Calculated properties

According to HSE06 on r²SCAN geometries, an In atom (bonded to 6 O at 2.10 to 2.31 Å) in amorphous In-Zn mixed oxide with a molar In-to-Zn ratio of 2:1 (defect-free, quenched sample 5) (remark: such values missed their lab check, which had only other elements; a learned potential made the glass) has a ¹¹⁵In NMR quadrupolar coupling parameter C_Q of 151 MHz.
According to LAK on r²SCAN geometries, an In atom (bonded to 5 O; to 6 O without the defect; 1.96 Å from the defect) at an O vacancy (charge +2; the missing O was bonded to 3 In and 1 Ga; nearest metals In at 2.0 Å, In at 2.1 Å, Ga at 2.3 Å, In at 2.5 Å and Ga at 3.3 Å) in amorphous In-Ga oxide (In:Ga = 1:1) (remark: such values missed their lab check, which had only other elements; a learned potential made the glass) has a ¹¹⁵In NMR quadrupolar coupling parameter C_Q of 301 MHz.
According to LAK on r²SCAN geometries, an In atom (bonded to 6 O; 3.62 Å from the defect) at interstitial H (charge -1; as H on metal; nearest metals In at 1.8 Å, In at 2.0 Å, In at 3.0 Å, In at 3.4 Å and Ga at 3.5 Å) in amorphous In-Ga mixed oxide with a molar In-to-Ga ratio of 2:1 (remark: such values missed their lab check, which had only other elements; a learned potential made the glass; usually not the lowest form at this charge; includes a lasting rearrangement of the glass) has a ¹¹⁵In NMR quadrupolar coupling parameter C_Q of -172 MHz.
At the LAK on r²SCAN geometries level, an In atom (bonded to 6 O; 3.56 Å from the defect) at an O vacancy (charge +2; the missing O was bonded to 3 In; nearest metals In at 2.3 Å, In at 2.3 Å, In at 2.6 Å, In at 3.0 Å and In at 3.5 Å) in non-crystalline In2O3 (remark: such values missed their lab check, which had only other elements; a learned potential made the glass; includes a lasting rearrangement of the glass) shows a ¹¹⁵In NMR quadrupolar coupling parameter C_Q of 177 MHz.